Simulation summary

| formula | symmetry | system | theory | remark | trap depth E_c − E_t (+2/+1) [eV] |
|---|---|---|---|---|---|
| Y2O2Te | I4/mmm | interstitial Y | r²SCAN with HSE06 band edges | further charges may be stable | 0.19 |